DFT results

Task: estimate the r²SCAN result for Ar in an interstitial position (Arᵢ) in Zn₄SeS₃ (P4̄3m) (ordered alloy).
Answer: QTAIM charge of the Ar atom with the defect in the +2 charge state -0.03 e and QTAIM charge of the Ar atom with the defect in the 0 charge state -0.06 e

Task: estimate the r²SCAN result for Ar in an interstitial position (Arᵢ) in GaAl₇N₈ (Cm) (ordered alloy) (remark: this charge state isn't settled).
Answer: QTAIM charge of the Ar atom with the defect in the -2 charge state -0.20 e

Task: estimate the r²SCAN+rVV10 result for interstitial Ar in ZnTe (F-43m).
Answer: QTAIM charge of the Ar atom with the defect in the 0 charge state -0.14 e